Y3PdHg2 (space group P-3m1)
functional: DFT (PBEsol)
elastic constant C33: 136.7 GPa
elastic constant C44: 27.83 GPa
Poisson's ratio (Hill average): 0.332
longitudinal speed of sound in a polycrystal: 3.668 km/s
transverse speed of sound in a polycrystal: 1.841 km/s
elastic Debye temperature: 215.3 K

NaGaVO4 (space group I-4, #82)
functional: r2SCAN meta-GGA
lowest optical phonon at the zone centre (negative if imaginary): 131.3 cm⁻¹

ordered GeS0.2Te0.8 (space group R3m, #160)
functional: PET-OMat-S (machine-learned potential)
volume: 39.2 Å³/atom

CdSnSe2 (space group P4/mmm)
functional: r2SCAN meta-GGA
remark: without LO-TO splitting
highest zone-center phonon: 123 cm-1